Simulation summary

Fe2P-type Pt2Ge, without spin polarization
functional: r²SCAN
density: 16.55 g/cm³
cohesive energy: 5.44 eV/atom
states at Fermi level: 0.19 per eV per atom

LiGdCl4 in #88
functional: HSE
computed least direct gap: 5.80 eV

orthorhombic CaTiO3
functional: DD-r2SCANH
excess of the least direct gap over the band gap by DD-r2SCANH: 0.00 eV

Na2AcCmPo4 in #119
functional: r²SCAN
computed least direct gap: 1.72 eV

SrTiF6 in #225
functional: r²SCAN
formation energy: -3.91 eV per atom

cubic double perovskite Sr2AlTaO6
functional: DD-r2SCANH with spin-orbit coupling
computed band gap: 6.23 eV

CaCr2Se4 in #227
functional: r2SCAN fit to orders
magnon bandwidth by the fit to orders: 92 meV
Curie-Weiss temperature by the fit to orders: 364 K
spin-wave stiffness by the fit to orders: 122 meV Å²

RbLaS2 in #166
functional: r²SCAN
electronic permittivity by r2SCAN: 4.34

Ca4Eu2Mg3 in I4/mcm
functional: GGA-PBE
formation energy: -0.03 eV per atom

Cs4Au3F13 in #5
functional: GGA-PBEsol
density: 5.45 g/cm³

WOsIr in Pnma
functional: r²SCAN
computed band gap: 0.00 eV

LiLaS2 in Pna21
functional: r²SCAN
formation energy: -2.08 eV per atom

CaYRh2O6 in #38
functional: r²SCAN
density: 6.46 g/cm³
energy above competing phases: 11 meV/atom
cohesive energy: 5.59 eV/atom

Mn3Be2Al in #164
functional: r²SCAN
formation energy: -0.13 eV per atom

Li2CO3 in #9
functional: r2SCAN0
magnetic moment: 0.00 μB per atom

FeCo2Ir2 in #166
functional: r²SCAN
volume: 12.7 Å³ per atom